DFT results

Task: estimate the B3LYP-D4/C-PCM result for the intermediate in the aqueous cleavage of the In-N bond of InF2(H2O)-NHIn(OH)2(H2O) (a cluster model of InN) by HCl (3 further explicit waters, etchant at 1 mol/L, its parts already together, a path on which the metal first binds the new group; at this point: with the bond whole and a new group other than water on the metal).
Answer: length of the In–N bond to the leaving group 2.206 Å, d(In–Cl) of the new bond 2.479 Å and new bond–leaving group bond angle 98 °